First-principles data

1. hydroxylated α-Al2O3(1-102), with 4.1 terminal OH and 4.1 bridging OH per nm², etch step *Al + *OH + HBr(g) → *Al-Br + H2O(g) (HBr turning OH into H2O), periodic surface cell, 1.22 nm² in area: r2SCAN+rVV10 length of the newly formed Al-Br bond in the product 2.45 Å